Calculated properties

BiCr2IrO8 (space group Cmmm, no. 65) by HSE06 (remark: doubtful) → maximum local spin moment 2.797 μB
FeCd2Al3Ga3 (space group P-62m) by LDA → density of states N(E) averaged over approximately EF ± 0.2 eV 0.530 states/eV per atom, spin polarization ratio near the Fermi energy -5.27 %, maximum local spin moment 0.298 μB
AuSrO2 (space group C2/m, no. 12), [010] axis strained uniaxially by -1.5% by PET-OMAD-S (machine-learned potential) → atomic volume 15 A^3/atom
Cd2Sr2As3 (space group C2/m, no. 12) by r2SCAN → effective mass of electrons 0.17 m_0
PbKGeO3F (space group P-6m2, no. 187) by AM05 → calculated electronic band gap 2.9 eV
Ni6ZnIn (space group P-6m2), spins ferromagnetic by r2SCAN → density of states N(E) averaged over approximately EF ± 0.2 eV 0.832 states/eV per atom, spin polarization ratio near the Fermi energy -64.18 %, maximum local spin moment 0.440 μB
C6H4BrN3 (space group Fdd2, no. 43) by r²SCAN+D3(BJ) → formation enthalpy 0.1 eV/atom
InZnLa (space group P63mc, no. 186) by LAK → density of states N(E) averaged over approximately EF ± 0.2 eV 0.124 states/eV per atom
AlRh2W (space group P4/mmm, no. 123) by HSE06 → lowest Γ-point phonon frequency excluding acoustic modes (imaginary reported as negative) 139.7 cm-1
Pd5CrAs (space group P4/mmm, no. 123) by PBEsol (remark: not the ground state) → density of states N(E) averaged over approximately EF ± 0.2 eV 0.814 states/eV per atom, spin polarization ratio near the Fermi energy 82.35 %, maximum local spin moment 3.107 μB, E_MCA/V (easy axis positive) 0.049 MJ/m³, orbital moment of the most magnetic element 0.017 μB
Au9MnHf2 (space group P4/mmm, no. 123) by PET-OMat-S (machine-learned potential) → atomic volume 18 A^3/atom
Sn4AuPt2 (space group R-3m, no. 166), +2% equibiaxial strain in (0001) by r²SCAN-L → density of states N(E) averaged over approximately EF ± 0.2 eV 0.342 states/eV per atom
SiTe (space group Cmc21, no. 36) by r²SCAN+rVV10 → cell parameter a 3.842 Å, c lattice constant 4.066 Å, mass per unit volume 4.498 g cm⁻³, mean nearest-neighbour (NN) spacing 2.454 Å, minimum first-shell coordination distance d_min of Te 2.539 Å, longest Te–X distance (X = first-shell neighbor) 2.539 Å
LuMgSn2 (space group P4/nmm) by PET-OMAD-S (machine-learned potential) → formation enthalpy -0.5 eV/atom
C11H24Cl6Ga2Te2 (space group P-1, no. 2), at 1 gigapascals by HSE06+D3 → calculated electronic band gap 5.0 eV
B7N2P2As3 (space group Cm) by RS-DDH → calculated electronic band gap 1.3 eV